Crystal; Space group; System; Method; Remark; E_FS(H₂O dissociation, adjacent fragments, r²SCAN) [eV]
(0001)-oriented Ti₂Zr₂C₃ surface; R3̄m; -; r²SCAN; on (0001), next to Ti; -3.66
(131)-oriented FeTaB₃ surface; Cmcm; -; r²SCAN; on (131), O next to Ta, H to B, Fe and Ta; -1.10
(210)-oriented IrTiGe surface; Pnma; -; r²SCAN; on (210), O next to Ti, H to Ir; -1.94
(101̄0)-oriented AlV₂N surface; P6₃/mmc; -; r²SCAN; on (10−10), O next to V, H to Al and V; -1.18
(111)-oriented AlAuNi₂ surface; P4/mmm; -; r²SCAN; on (111), O next to Al and Ni, H to Ni; -1.32
(110)-oriented Sn₄Li₁₅ surface; I4̄3d; -; r²SCAN; on the second side of (110), O next to Li, H to Li and Sn; -2.10
auricupride (AuCu₃); -; (111) surface plane; r²SCAN; on (111), next to Cu; -0.32
(0001)-oriented La₅Sb₃ surface; P6₃/mcm; -; r²SCAN; on the LaSb side of (0001), nearest to La; -3.71
TiWNi6; Pmm2; (010) surface; r²SCAN; on the TiNi3 side of (010), O next to Ni and Ti, H to Ni; -2.17
(101̄0)-oriented TlPd surface; P6₃/mmc; -; r²SCAN; on (10−10), O next to Pd and Tl, H to Pd; 0.39
(121)-oriented Pd₄Fe surface; I4/m; -; r²SCAN; on (121), O next to Fe and Pd, H to Pd; -0.53
(311̄)-oriented Zr₂Hf₂N₃ surface; C2/m; -; r²SCAN; on (31−1), next to Hf and Zr; -2.57
B2 FeCo; Pm-3m; (110) surface; r²SCAN; on (110), next to Co and Fe; -1.03
(100)-oriented MnNa₂O₂ surface; C2/c; -; r²SCAN; on (100), O next to Mn and Na, H to Mn; -0.69